When neutral antisite Ca on the Zn sublattice (site 2 of 3) in trigonal CaZnO₂ [P3m1, No. 156] (36-atom cell, μ_i = μ_i(pure element)) is calculated with r²SCAN (remark: doubtful: it includes the strain energy of another functional's geometry), the E_form is -3.47 eV.
When a neutral Mo vacancy (next to 3 S and 3 Te) in trigonal ordered W₀.₅Mo₀.₅STe [P3m1, No. 156] (36-atom cell, μ_i = μ_i(pure element)) is calculated with MACE-MPA-0+D3(BJ) (machine-learned potential), the E_form is 2.85 eV.
When a neutral O vacancy (site 2 of 2) in cubic silica (SiO₂) [P2₁3, No. 198] (24-atom supercell, Si-rich conditions) is calculated with r²SCAN, the E_form is 1.09 eV.
We ran GGA-PBEsol on a neutral Mg vacancy in orthorhombic magnesium metasilicate perovskite (40-atom cell, μ_i = μ_i(pure element)) and found that its E_form is 8.34 eV.
We ran PET-OMat-S (machine-learned potential) on a neutral Nb vacancy in tetragonal TiNbCN [P4/mmm, No. 123] (32-atom cell, μ_i = μ_i(pure element)) and found that its E_form is 3.79 eV.
When a neutral Pd vacancy in L10 PdPt [P4/mmm, No. 123] (32-atom supercell, Pt-rich conditions) is calculated with SevenNet-l3i5 (machine-learned potential), the E_form is 0.80 eV.
When a neutral interstitial Ar atom in orthorhombic iron diarsenide (FeAs₂) [Pnnm, No. 58] (24-atom supercell, Fe-rich conditions) is calculated with r²SCAN (remark: doubtful: it includes the strain energy of another functional's geometry), the E_form is 9.33 eV.
We ran PET-OMat-S (machine-learned potential) on a neutral W vacancy (site 2 of 2) in TaW2MoS8 [P3m1] (36-atom cell, from the pure elements) (remark: doubtful: it includes the strain energy of another functional's geometry) and found that its E_form is 5.73 eV.
When a neutral In interstitial in InAlN2 [P3m1] (36-atom cell, from the pure elements) is calculated with MACE-MPA-0 (machine-learned potential), the E_form is 7.45 eV.
We ran LDA on neutral antisite P on the Ga sublattice (next to 1 P and 3 Sb) in trigonal Ga₃PAsSb [P3m1, No. 156] (24-atom cell, μ_i = μ_i(pure element)) (remark: doubtful: it includes the strain energy of another functional's geometry) and found that its E_form is 1.53 eV.
We ran SevenNet-l3i5+D3(BJ) (machine-learned potential) on a neutral O vacancy (5-fold site) in orthorhombic perovskite potassium niobate (30-atom cell, μ_i = μ_i(pure element)) and found that its E_form is 5.18 eV.
We ran GGA-PBEsol on a neutral O vacancy (2-fold site) in tetragonal BaPbNb₂O₆ [P4/mmm, No. 123] (40-atom cell, μ_i = μ_i(pure element)) (remark: doubtful) and found that its E_form is 4.40 eV.